DFT results

| Formula | Space group | Case | Method | DOS within ~0.2 eV of EF [states/eV per atom] |
|---|---|---|---|---|
| Pd5Ir | P-6m2, No. 187 | (11-20) slab, 5.5 Å thin film | DFT-PBEsol | 2.015 |